Simulation summary

Crystal & Symmetry & Case & Functional & Near-Fermi-level density of states (DOS, window half-width ≈ 0.4 eV) [states/eV per atom] \\
\hline
SrMg2Rh2 & I4/mmm & - & LDA & 0.484 \\
NbCoSi & P4/nmm, #129 & $\mathrm{In_{Si}}$ center, 1 in 8 & optB88-vdW & 0.549 \\
Ti$_5$Se$_4$ & I4/m, #87 & $\mathrm{B_{Se}}$ center, 1 in 12 & PBEsol & 0.804 \\
Ta$_2$WN$_3$ & P-6m2, #187 & - & r2SCAN & 0.325 \\
Ru$_3$CoNi$_2$Al$_6$ & Amm2, #38 & $\mathrm{Ag_{Ru}}$ center (next to 8 Al, 2 Co, 1 Ni and 3 Ru), 1 in 6 & r2SCAN & 0.347 \\
Mg$_{14}$ZrAl & Amm2, #38 & - & r2SCAN+rVV10 & 0.439 \\
ScPt2Si2 & P4/nmm & - & vdW-DF2 & 0.482 \\
Pt$_2$Te$_3$ & C2/m, #12 & - & vdW-DF-cx & 0.351 \\